Simulation summary

SevenNet-l3i5 (machine-learned potential) predicts that HfSi2N4 [#160] has a heat of formation of -1.00 eV atom⁻¹.
r²SCAN predicts that FeCo3 [Pm-3m] has a heat of formation of -0.04 eV atom⁻¹.
PBE+D3(BJ) gives Sb4SeS3I4 [#6] a heat of formation of -0.52 eV atom⁻¹.
DFT-LDA gives PbCdHgSeTe2 [#8] (remark: doubtful: it includes the strain energy of another functional's geometry) a heat of formation of -0.24 eV atom⁻¹.
Experiment gives Na2S3 (phase not stated) a formation enthalpy of -103.4 kcal/mol (298 K). GGA-PBEsol predicts that Na2S3 [Cmc21] has a heat of formation of -0.70 eV atom⁻¹.
PET-MAD-S 1.6+D3(BJ) (machine-learned potential) gives a sheet of In4Te2SeS [Cm] (1 layer) a heat of formation of -0.49 eV atom⁻¹.
In experiments on MnAs (P63/mmc), the formation enthalpy is -14 kcal/mol (298 K). MACE-MPA-0 (machine-learned potential) gives MnAs (manganese arsenide) [#62] a heat of formation of -0.30 eV atom⁻¹.
MACE-MPA-0 (machine-learned potential) predicts that InAlGa2O6 [#146] has a heat of formation of -2.19 eV atom⁻¹.
SevenNet-l3i5 (machine-learned potential) gives Sc3InSi4O14 [#5] a heat of formation of -2.93 eV atom⁻¹.
rev-vdW-DF2 predicts that In3Ga2Te3Se2 [C2/m] (remark: doubtful: it includes the strain energy of another functional's geometry) has a heat of formation of -0.34 eV atom⁻¹.
r²SCAN gives ScCdSn [#189] (remark: doubtful: it includes the strain energy of another functional's geometry) a heat of formation of -0.34 eV atom⁻¹.
GGA-PBE predicts that Sc2YN3 [#139] (remark: doubtful: it includes the strain energy of another functional's geometry) has a heat of formation of -2.01 eV atom⁻¹.
MACE-MPA-0 (machine-learned potential) predicts that LuRuB4 [#55] has a heat of formation of -0.66 eV atom⁻¹.
SevenNet-0 (machine-learned potential) gives Ag3In2BiO6 [C2/m] a heat of formation of -0.99 eV atom⁻¹.
r²SCAN gives Cd12S9Te2Se [#157] a heat of formation of -0.73 eV atom⁻¹.
DFT-LDA gives Heusler LiNi2Sn (remark: doubtful: it includes the strain energy of another functional's geometry) a heat of formation of -0.30 eV atom⁻¹.